Computed values

When an O atom (of a hydroxyl; neighbours Ga at 1.84 Å (which has 4 O), Zn at 2.00 Å (4 O); H at 0.982 Å; 0.98 Å from the defect) at interstitial H (charge +1; as a hydroxyl; nearest metals Ga at 2.3 Å, Zn at 2.6 Å, Zn at 2.8 Å, Ga at 3.3 Å and In at 3.5 Å) in underdense amorphous InGaZnO4 of density 5.24 g/cm³ (broadening of 1 eV, energy axis shifted so the ZnO peak matches experiment) is calculated with r²SCAN with half a core hole (remark: such values missed their lab check; a learned potential made the glass), the O K-edge absorption onset at a cross section of 0.25 Mb is 534.41 eV, the absorption-weighted mean photon energy ⟨E⟩ at the O K edge from 528 to 548 eV is 540.22 eV and the O K-edge XAS peak position (only peak) is 540.1 eV.